Crystal, Symmetry, Method, Remark, Conduction-band effective mass [m₀]
VTaK2O6, Fm-3m, LDA, doubtful, 0.40